Computed values

Formula & System & Theory & Remark & Result \\
\hline
otherwise clean Si(001)-2×1, strained by −1.5% in its plane & reaction H* + H* → H2(g) (recombinative desorption) at neighbouring atoms of two dimers in one row (Si-H and Si-H), 2.29 nm² cell & transition-state theory on rev-vdW-DF2//r2SCAN+rVV10 & r2SCAN+rVV10 missed its lab check on barriers; a state with two lone dangling bonds may have a lower, spin-polarized form & decadic logarithm of the kinetic constant for passing over the barrier, k in s⁻¹, at 400 °C 1.0; decadic logarithm of the kinetic constant for passing over the barrier, k in s⁻¹, at 600 °C 3.9; decadic logarithm of the kinetic constant for passing over the barrier, k in s⁻¹, at 800 °C 5.7; decadic logarithm of the kinetic constant for passing over the barrier, k in s⁻¹, at 1000 °C 6.9 \\
α-cristobalite SiO$_2$(101) surface with 4.9 single silanol groups/nm² & reaction O-AlCl2* + OH → O-AlCl(OH)* + Cl (ligand's substitution by a radical; following O-H* + AlCl3 → O-AlCl2* + HCl; the grafted Al is bonded to one O and one OH of the surface), lateral cell size 1.63 nm² & transition-state theory on RPBE//r2SCAN+rVV10 & not checked against measurements; an electron probably moves on adsorption; the products lie above the transition state; the surface has already gained unpaired spins & log10 of the first-order rate constant in s⁻¹ for barrier crossing from the adsorbed state at 100 °C 7.7; log10 of the first-order rate constant in s⁻¹ for barrier crossing from the adsorbed state at 200 °C 8.7; log10 of the first-order rate constant in s⁻¹ for barrier crossing from the adsorbed state at 300 °C 9.3; log10 of the first-order rate constant in s⁻¹ for barrier crossing from the adsorbed state at 400 °C 9.8 \\